HfTaS₃Se in P3m1, -2.25% uniaxial strain along [1-100], other dimensions held
functional: PBE+D3(BJ)
avg. NN distance rNN: 2.508 Å
minimum first-shell distance around Hf: 2.503 Å
longest center-to-vertex distance in the Hf coordination polyhedron: 2.518 Å

palladium monosilicide in Pnma, on the lattice of NiSi
functional: GGA-PBE
avg. NN distance rNN: 2.335 Å
average distance from the Pd site to its 10 nearest neighbors: 2.493 Å

BiSbS3 in R3m, on the lattice of BiSbSe3
functional: PBE+D3(BJ)
avg. NN distance rNN: 2.775 Å
average distance from the S site to its first coordination shell: 2.850 Å

Mg₃CdZn₂Se₆ in P3m1, +2.25% shear strain between [1-100] and [0001]
functional: GGA-PBE
avg. NN distance rNN: 2.545 Å
minimum first-shell distance around Se: 2.483 Å
longest center-to-vertex distance in the Se coordination polyhedron: 2.671 Å